crystal	symmetry	theory	theoretical band gap by HISS [eV]	theoretical excess of the least direct gap over the band gap by HISS [eV]
GaP3N6	P-1	HISS	6.28	0.17
CuBe2BS4	I-4	HISS	3.53	0.00